As1 Nb2 P1 (Imm2) | revTPSS | density of states N(E) averaged over approximately E_F ± 0.2 eV: 0.164 states/eV per atom
bismuth telluride BiTe (R3̄m), (0001)-plane biaxial strain: -0.5% | DFT-PBE | density of states N(E) averaged over approximately E_F ± 0.2 eV: 0.693 states/eV per atom | strain energy E_s: 0.456 meV/atom | ⟨σ_∥⟩ (tension positive): -0.333 GPa
Mn₄HgPb intermetallic (P6̄m2), (101̄0)-plane biaxial strain: +1.2% | DFT-PBEsol | density of states N(E) averaged over approximately E_F ± 0.2 eV: 0.899 states/eV per atom | spin polarization near the Fermi level: 15.45 % | max. atomic spin moment m_s: 3.457 μ_B | ⟨σ_∥⟩ (tension positive): 1.762 GPa
Al1 As1 Ga1 N1 (P3m1), (0001)-plane biaxial strain: -2.4% | DFT (LDA) | density of states N(E) averaged over approximately E_F ± 0.2 eV: 0.169 states/eV per atom